Computed values

| crystal | symmetry | case | functional | remark | result |
|---|---|---|---|---|---|
| hexagonal La2O3 | P-3m1 | Zr on La's site next to interstitial H, charge +2, C1 symmetry | RPBE at r2SCAN's lattice | the structure may be metastable in r2SCAN; further local modes may be missing | bond length r(H–O) in the defect centre 0.996 Å; H...O separation between the hydrogen of the defect and the closest acceptor it points towards 1.681 Å |
| HfO2 | Pca21, #29 | Y_Hf-H_i, charge +1, C1 symmetry | r2SCAN | - | bond length r(H–O) in the defect centre 0.972 Å; H...O separation between the hydrogen of the defect and the closest acceptor it points towards 1.984 Å; net integrated spin magnetization 1 Bohr magnetons |